Computed values

r²SCAN+rVV10 run on Si2GeSn [P2/m, No. 10], (100)-oriented surface, H-terminated 6.7 Å slab finished: theoretical smallest direct gap = 0.544 eV
GGA-PBEsol run on Ir6InAl [P4/mmm, No. 123], Co_Ir center (next to 4 In and 8 Ir), on 1 of 24 sublattice sites finished: substitution energy = 0.15 eV
r²SCAN run on WTi3Mo2C6 [C2/m, No. 12], (100)-oriented surface, 13.7 Å thick finished: theoretical band gap = 0.00 eV
MACE-MPA-0+D3(BJ) (machine-learned potential) run on RbCdInI5Br [P1] (remark: doubtful: it relaxed to a cell whose proportions differ from the given one's by over 8%) finished: shear modulus (Hill average) = 4.48 GPa, Young's modulus (Hill average) = 12.03 GPa, highest zone-centre vibration of the computed cell = 161.2 cm⁻¹, energy of mixing from RbCdInBr6 and RbCdInI6 in the P312 structure = -6.036 meV/atom, Poisson's ratio (Hill average) = 0.343, longitudinal speed of sound in a polycrystal = 1.999 km/s
HSE12 run on LaPdBi2, thin (101)-oriented layer, ~8 Å thick, indexed on the ordered crystal's axes, outermost Bi replaced by Sb finished: theoretical band gap = 0.00 eV
PET-OMAD-S (machine-learned potential) run on RuPdGa2 [Cmmm, No. 65] finished: volume = 13.8 Å³ per atom
GGA-PBEsol run on InGa2N2As [Imm2], neutral As vacancy, 30-atom cell finished: density of states within about 0.4 eV of the Fermi level = 0.104 states/eV per atom
GGA-PBEsol run on LiVSi2O6 [C2/c, No. 15], (110)-oriented surface, 12.5 Å thick finished: magnetic moment = 0.20 μB per atom
HISS run on MnFe3Co [Imm2, No. 44], (100)-oriented surface, 4.8 Å thick (remark: doubtful: the cells may differ in a second way, such as a distortion that only some of them made, so their differences needn't come from the stated change) finished: work function = 3.75 eV
r²SCAN run on NbNiSi2 [P4/nmm, No. 129], (100)-oriented surface, 3.5 Å thick finished: surface energy = 2.22 J/m²
N12 run on Co2ZnAl3 [P4/mmm, No. 123], (110)-oriented surface, 8.1 Å thick finished: density of states within about 0.2 eV of the Fermi level = 0.578 states/eV per atom, spin polarisation near the Fermi level = -20.92 %, largest spin moment on one atom = 0.551 μB
HSE run on Mo2STe3 [P3m1, No. 156], V_Te⁰ center (site 2 of 3), supercell of 24 atoms finished: theoretical widest gap near the Fermi level = 0.464 eV, theoretical gap between filled and empty levels = 0.464 eV
DFT-LDA run on rock-salt plutonium monobismuthide, (110)-oriented surface, 8.9 Å thick (remark: not the ground state) finished: magnetic moment = 2.57 μB per atom
HSE12 run on Mg12PSe11 [R3m, No. 160] finished: theoretical widest gap near the Fermi level = 2.649 eV, theoretical gap between filled and empty levels = 0.000 eV, largest spin moment on one atom = 0.332 μB
r²SCAN+rVV10 run on α-MoO3 [Pnma], Zr substituting for Mo, 25% Zr finished: lattice constant a = 12.95 Å, lattice constant b = 3.726 Å, lattice constant c = 4.125 Å, mean distance from the doped site to its 4 nearest neighbours = 2.022 Å, change in volume per atom = 0.109 %
HSE06+D3 run on CdZn2Se3 [P21/m, No. 11] finished: volume = 23.6 Å³ per atom